[DFT-LDA] GaRhSe3 (P2_1/m), ultrathin sheet, 3 layers thick: EA = 4.97 eV
[HSE03] S5Se5Sn4Ti, ultrathin sheet: EA = 5.55 eV
[r2SCAN+rVV10] Cu2Li2S4Ti (I-42m), (001) surface plane, thickness t = 5.6 Å: EA = 1.96 eV
[GGA-PBEsol] Cs2Se (Fdd2), (010) surface plane, thickness t = 9.6 Å: EA = 1.01 eV
[HSE] CdSSe2Zn2 (I-4m2), (100) surface plane, thickness t = 10.0 Å: EA = 3.74 eV
[HSE] AlN6Sc2Y3 (C2/m), (010) surface plane, thickness t = 9.8 Å: EA = 1.57 eV
[HISS] FrH2Na (P4/nmm), (100) surface plane, thickness t = 9.0 Å: EA = 0.80 eV
[GGA-PBEsol] KZnSb (P63/mmc), (11-20) surface, 6.7 Å film: EA = 3.14 eV
[BLYP] Cd2SeTe (Pmc2_1), (010) surface plane, thickness t = 7.7 Å: EA = 4.02 eV
[MGGAC] Cs2PtF4Cl2 (I4/mmm), (100) surface, 13.9 Å film: EA = 4.47 eV
[HSE] As4GaIn4Sb (Imm2), (010) surface plane, thickness t = 8.6 Å: EA = 3.81 eV
[HSE] Rb2NaNiF6 (Fm-3m), (110) surface, 11.8 Å film (remark: doubtful: the result may owe much to the strain of another method's geometry): EA = 6.90 eV
[r²SCAN] Cd2Mg2S5Zn (Imm2), (100) surface plane, thickness t = 4.0 Å: EA = 3.34 eV
[HSE] Cs4O4Pt (C2/m), (010) surface plane, thickness t = 13.2 Å (remark: doubtful): EA = 3.70 eV
[HSE] Cd4HgTe5 (I-4m2), (100) surface plane, thickness t = 6.9 Å: EA = 3.66 eV
[HSE] MgS2 (Pa-3), (001) surface, 9.1 Å film: EA = 2.65 eV